formula	system	functional	remark	E$_{seg}$ vs. substitutional solute in bulk Ru (E$_{seg}$ < 0: segregation favored) [eV]
W at the [1-100](11-21) STGB in hcp Ru (tilt axis [1-100], boundary plane (11-21))	substituting for Ru 3.2 Å from the boundary plane, one solute atom per 0.84 nm²	r2SCAN	this method missed its lab check	-0.05